Simulation summary

- diniobium carbide (space group Pnma, no. 62), single mercury impurity atom: DFT (LDA) ΔH_sol(Hg on Nb site) 3.10 eV, solution energy of Hg on the Nb site at saturation 3.10 eV, volume change per Hg atom substituting for Nb 2.4 Å3